GGA-PBEsol predicts that Co2HfSi2 in I4/mmm has a bulk modulus of 207 GPa.
GGA-PBEsol predicts that NbO in Pm-3m (at 3 GPa) has a bulk modulus of 279 GPa.
r²SCAN predicts that Ta2WN3 in P-62m has a bulk modulus of 335 GPa.
PBE+D3(BJ) gives ZnSiN2 in R3m (+0.75% biaxial strain in the (0001) plane) a bulk modulus of 171 GPa.
GGA-PBEsol gives BeZnS2 in P3m1 (+1.5% biaxial strain in the (0001) plane) a bulk modulus of 79 GPa.
r²SCAN gives ordered Hf0.5Zr0.5N in P-6m2 a bulk modulus of 267 GPa.
GFN1-xTB (tight binding) predicts that AgI in F-43m has a bulk modulus of 42 GPa. Measurements on AgI (F-43m) find a bulk modulus of 24.3 GPa (cubic ZnS type, mean cation polyhedral modulus, equals crystal's by symmetry).
GGA-PBEsol gives SrMgGe in P-6m2 a bulk modulus of 36 GPa.
PET-MAD-S 1.6 (machine-learned potential) predicts that NbTaRuC in P-6m2 has a bulk modulus of 242 GPa.
DFT-LDA predicts that rock-salt NaBr in Fm-3m has a bulk modulus of 27 GPa. When NaBr (Fm-3m) is measured, the bulk modulus is 19.6 GPa (298 K, compressibility).
MACE-MPA-0 (machine-learned potential) predicts that TiTaN2 in P-3m1 has a bulk modulus of 317 GPa.
GGA-PBEsol predicts that SiC in P3m1 has a bulk modulus of 222 GPa. Experiment gives SiC (cubic, F-43m) a bulk modulus of 210 GPa (293 K, polycrystal average from single-crystal data).
GGA-PBEsol gives antifluorite K2Se in Fm-3m (at 1 GPa) a bulk modulus of 22 GPa.
PET-OMAD-S (machine-learned potential) gives Sc3RhAu2 in P-3m1 a bulk modulus of 118 GPa.
PET-OMAD-S (machine-learned potential) predicts that HgAl2Te4 in I-4 has a bulk modulus of 29 GPa.
GGA-PBE gives B2 ZrRu in Pm-3m a bulk modulus of 186 GPa.